- amorphous InGaZnO4 (cooled at 3 K/ps), O atom (neighbours Ga at 1.89 Å (which has 5 O), Zn at 2.05 Å (4 O), Zn at 2.10 Å (5 O), In at 2.19 Å (4 O)), defect-free, quenched sample 7: HSE06 ΔSCF on r²SCAN geometries (remark: not checked against measurements; a learned potential made the glass) XPS chemical shift ΔEb of the O 1s level relative to its mean in the defect-free film -0.04 eV